Simulation summary

With RPBE//rev-vdW-DF2, we obtain for the reaction Ru(cymene)(chd)* → Ru(cyclo[C(C(CH3)2)CHCHC(CH3)CHCH])(chd)* + H* on Ru(0001) precovered with 5.0 O per nm² (1.59 nm² cell, chd: 1,3-cyclohexadiene, cymene: p-cymene) (remark: the reactant is unbound in this method, so this means little) an Ea from the adsorbed reactant of 1.68 eV. Calculations on the reaction Rh(hfac)(CO)2* → Rh(hfac)(CO)* + CO* on Rh(211) precovered with 5.6 CO per nm² (1.78 nm² cell, hfac: hexafluoroacetylacetonate) with r²SCAN+rVV10//rev-vdW-DF2 (remark: the same calculation in rev-vdW-DF2 missed its lab check on clean surfaces' barriers; the slab's lower magnetic state isn't used) yield an Ea from the adsorbed reactant of 0.04 eV and a transition-state energy referenced to the vapour-phase reactant of -3.28 eV. With r²SCAN+rVV10//rev-vdW-DF2, we obtain for the reaction C6H6* → cyclo[CCHCHCHCHCH]* + H* on Ir(100) (remark: the same calculation in rev-vdW-DF2 missed its lab check) an Ea from the adsorbed reactant of 1.35 eV and a transition-state energy referenced to the vapour-phase reactant of -2.22 eV.